Compound; Space group; Case; Functional; Remark; EA [eV]
BP (boron phosphide); -; (110)-oriented film, ≈10-Å-thick layer; GGA-PBE; -; 5.07
Pb3Se2Te; Immm; (001) surface, 13.2 Å film; r²SCAN; -; 3.58
BaLaGaO₄; I4mm; (100) facet, 9.9 Å slab; optB88-vdW; -; 2.43
Hg₂P₃Cl; C2/c; (001) facet, 7.5 Å slab; GGA-PBE; doubtful: a missing or small moment may come from starting with too little spin, or none; 5.13
CuPt-ordered GaAlAs₂; -; (11-20) facet, 8.1 Å slab; WC; -; 3.99
Cu2InGaO4; P-3m1; (10-10) surface, 10.9 Å film; rSCAN; -; 4.52
Al₃As₂Sb; Imm2; (100) facet, 4.1 Å slab; HSE; -; 3.44
In₅GaSe₆; Cm; freestanding sheet, 2 layers thick; HSE06@PBE; doubtful; 4.27